DFT-HSE06 gives substitutional Al on the Hg site (site 1 of 5) in Hg5Mg2Te7 (Cm) (1 in 15) a calculated max. energy gap near EF of 0.230 eV and a calculated HOMO-LUMO gap of 0.000 eV.
DFT-HSE06 gives substitutional Sn on the Ga site (site 3 of 4) in Al5Ga5CdO16 (Cm) (1 in 5) a calculated max. energy gap near EF of 3.208 eV and a calculated HOMO-LUMO gap of 0.000 eV.
DFT-PBEsol predicts that a neutral Ba vacancy defect in barium gallate (Ama2) (42-atom cell) has a calculated max. energy gap near EF of 3.121 eV and a calculated HOMO-LUMO gap of 0.000 eV.
TASK predicts that substitutional vanadium on the Ge site in α-germanium telluride (1 in 16) has a calculated max. energy gap near EF of 0.603 eV and a calculated HOMO-LUMO gap of 0.603 eV. When undoped GeTe (R3m) is measured, the optical gap is 0.8 eV (crystalline, approximate absorption edge, probably Burstein-shifted above the true gap).
DFT-PBEsol gives a neutral Ge vacancy defect in SrGeN2 (I-42d) (32-atom cell) a calculated max. energy gap near EF of 1.688 eV and a calculated HOMO-LUMO gap of 0.000 eV.
DFT-HSE06 gives substitutional Sb on the Te site in Ga2CuAgSe2Te2 (C2) (1 in 10) a calculated max. energy gap near EF of 0.814 eV and a calculated HOMO-LUMO gap of 0.000 eV.
r2SCAN+rVV10 predicts that Cr substituting for Si in SiN2 (Pa-3) (1 in 16) (remark: doubtful) has a calculated max. energy gap near EF of 1.388 eV.
DFT-PBEsol predicts that substitutional As on the Te site in Na3TeF (R-3m) (1 in 7) has a calculated max. energy gap near EF of 1.730 eV and a calculated HOMO-LUMO gap of 0.000 eV.
HSE06+D3(BJ) predicts that substitutional S on the Cl site (site 3 of 6) in ferric chloride (P1) (1 in 24) has a calculated max. energy gap near EF of 1.865 eV, a calculated HOMO-LUMO gap of 1.865 eV, a cell spin magnetic moment of 1 Bohr magnetons and a maximum local spin moment of 3.954 Bohr magnetons.
DFT-HSE06 gives substitutional Ga on the Zn site in hexagonal zinc metatitanate (1 in 8) (remark: doubtful: the k-mesh, or the interpolation on it, may be too coarse) a calculated max. energy gap near EF of 4.245 eV and a calculated HOMO-LUMO gap of 0.182 eV. In the lab, undoped ZnTiO3 (R-3) shows a band gap of 3.06 eV.
DD-r2SCANH gives Na2BeGeSe4 (I-4) a calculated max. energy gap near EF of 3.536 eV and a calculated HOMO-LUMO gap of 3.536 eV.
DFT-HSE06 predicts that Al4In2As5Sb (P3m1) has a calculated max. energy gap near EF of 1.151 eV and a calculated HOMO-LUMO gap of 1.151 eV.